Computed values

formula, symmetry, functional, remark, "energy of mixing ΔE_mix (reference states: CuInTe2 and AgInTe2, both in space group R3m) [meV/atom]"
CuAg3In4Te8, R3m, HSE, doubtful: it includes the strain energy of another functional's geometry, 0.597
CuAgIn2Te4, Pm, PET-MAD-S 1.6 (machine-learned potential), -, -1.212